DFT results

GaN, In–Mn defect pair (In_Ga–Mn_Ga), charge +2, spin 1, about C1 symmetry, nucleus: Ga with 4 N at 1.92 to 2.05 Å, 3.19 Å from the atom with the most spin / r²SCAN on HSE06 geometries / CQ(⁶⁹Ga) 31.1 MHz / spin-up minus spin-down electron count in the atom's Voronoi cell 0.009 electrons